| Compound | Symmetry | System | Method | N(E) within ~0.2 eV of E$_{F}$ [states/eV per atom] |
|---|---|---|---|---|
| LiO3 | Imm2 | (100) surface, 6.8 Å film | r2SCAN+rVV10 | 0.386 |